First-principles data

compound & space group & functional & remark & formation energy [eV/atom] \\
\hline
Ba₂SrZr₂HfO₉ & P-3m1, no. 164 & DFT-LDA & doubtful: it includes the strain energy of another functional's geometry & -3.69 \\
Zr4GaSnC2 & P-6m2 & r2SCAN meta-GGA & - & -0.90 \\
Ti3SiB & Cmcm & DFT (PBEsol) & - & -0.63 \\
AuHgGa₂ & Cmcm, no. 63 & r2SCAN meta-GGA & - & -0.02 \\
ordered NbMnRuAl₀.₇₅Ga₀.₂₅ & P-43m, no. 215 & PET-OMat-S (machine-learned potential) & - & -0.37 \\
Pt₅Au₃ & R-3m, no. 166 & MACE-MPA-0 (machine-learned potential) & - & 0.05 \\
Ca₃PtPd₈ & R-3m, no. 166 & DFT (PBEsol) & - & -0.57 \\
TaPtSi & F-43m, no. 216 & r2SCAN+rVV10 & - & -0.35 \\
HfTaMo2O8 & C2/m & MS-PBEl & doubtful: it includes the strain energy of another functional's geometry & -2.34 \\
AgHfNbC & P2/m, no. 10 & optB88-vdW & doubtful: it includes the strain energy of another functional's geometry & -0.44 \\
Ga₃Cd₂ & R-3m, no. 166 & HSE06 hybrid DFT & - & 0.12 \\
BaAg2AlTe4 & I-42m & PET-MAD-S 1.6 (machine-learned potential) & - & -0.77 \\
VFePd₄ & Cmmm, no. 65 & DFT (PBEsol) & doubtful & -0.21 \\
NbTa₂VC₃ & R3m, no. 160 & PET-OMat-S (machine-learned potential) & - & -0.56 \\
ordered Ga₀.₈Al₀.₂P & I-4m2, no. 119 & DFT-LDA & doubtful: it includes the strain energy of another functional's geometry & -0.44 \\
ordered HfSb₀.₅As₀.₂₅P₀.₂₅ & P-3m1, no. 164 & r2SCAN+SOC & - & -1.01 \\